Task: estimate the r2SCAN+rVV10 result for In3 Li5 Nb5 Rh5 Tl2 (space group R3m).
Answer: bulk elastic modulus 153 GPa

Task: estimate the r2SCAN result for Al1 Au1 Te4 Zn2 (space group I-42m).
Answer: bulk elastic modulus 52 GPa

Task: estimate the PBEsol result for Cs1 Nb6 S8 (space group P-6).
Answer: bulk elastic modulus 112 GPa

Task: estimate the r2SCAN result for Ga1 O4 V1 (space group Pc).
Answer: bulk elastic modulus 6 GPa

Task: estimate the r2SCAN+rVV10 result for Al11 Cu4 Mn13 Te32 (space group P-4).
Answer: bulk elastic modulus 40 GPa

Task: estimate the r2SCAN result for O1 Tl2 (space group Fd-3m).
Answer: bulk elastic modulus 32 GPa

Q: What does r2SCAN give for Ge4 O4 Se4 Si1 Te2 (space group I-4)?
A: The bulk elastic modulus is 13 GPa.

Q: What does r2SCAN give for BaPb2 (space group P-3m1)?
A: The bulk elastic modulus is 32 GPa.